Computed values

DFT (r2SCAN) predicts that chalcopyrite BeSiN2 [I-42d] has a root-mean-square displacement of Be along one axis at 298 K of 0.064 Å, a root-mean-square displacement of Si along one axis at 298 K of 0.047 Å and a root-mean-square displacement of N along one axis at 298 K of 0.053 Å.
DFT (r2SCAN) gives La2CuInS5 [Pnma] a root-mean-square displacement of La along one axis at 298 K of 0.085 Å, a root-mean-square displacement of Cu along one axis at 298 K of 0.131 Å, a root-mean-square displacement of In along one axis at 298 K of 0.098 Å and a root-mean-square displacement of S along one axis at 298 K of 0.091 Å.
DFT (r2SCAN) gives Sc4ZrN4 [I4/m] a root-mean-square displacement of Sc along one axis at 298 K of 0.057 Å, a root-mean-square displacement of Zr along one axis at 298 K of 0.058 Å and a root-mean-square displacement of N along one axis at 298 K of 0.064 Å.
DFT (r2SCAN) predicts that CeNF [P4/nmm] has a root-mean-square displacement of Ce along one axis at 298 K of 0.063 Å, a root-mean-square displacement of N along one axis at 298 K of 0.078 Å and a root-mean-square displacement of F along one axis at 298 K of 0.103 Å.